Calculated properties

| Formula | Case | Method | Result |
|---|---|---|---|
| gas-phase ligand-exchange reaction RhF$_6$ + SiH(CH$_3$)$_3$ → RhHF$_5$ + SiF(CH$_3$)$_3$ | - | ωB97X-D3(BJ) | Si–F internuclear separation for the new bond in the second-listed product 1.62 angstrom; Si-F Mayer BO (bond formed, product 2) 1.07; Hirshfeld partial charge q(Si) in the second product 0.45 e |
| intermediate in the gas-phase ligand-exchange reaction PtF$_6$ + SiCl$_4$ → PtClF$_5$ + SiCl$_3$F | triplet, whose only reacting bonds are the old Pt-F and the new Si-F | ωB97X-D3(BJ) | Si–F distance (bond formed in the reaction) 1.66 angstrom; MBO of the Si–F bond that forms in the reaction 0.87 |
| the gas-phase ligand exchange SiHCl3 + SiF4 → SiCl3F + SiHF3 | - | ωB97X-D3(BJ) | length of the newly formed Si–F bond in the first product 1.58 angstrom; first-product Mayer bond order for the newly created Si–F bond 1.18; charge on Si in the first product from Hirshfeld population analysis 0.42 e; Si–H internuclear separation for the new bond in the second-listed product 1.46 angstrom; Si-H Mayer BO (bond formed, product 2) 0.97; Hirshfeld partial charge q(Si) in the second product 0.61 e |
| first-order saddle point on the gas-phase ligand-exchange pathway from InH$_2$F + SiH$_4$ to InH$_3$ + SiH$_3$F | singlet pathway | ωB97X-D3(BJ) | interatomic distance R(Si-F) of the incipient bond 1.81 angstrom; forming-bond Si-F Mayer BO 0.62 |
| first-order saddle point on the gas-phase ligand-exchange pathway from GaHF$_2$ + SiH$_4$ to GaH$_2$F + SiH$_3$F | singlet pathway | ωB97X-D3(BJ) | interatomic distance R(Si-F) of the incipient bond 1.87 angstrom; forming-bond Si-F Mayer BO 0.54 |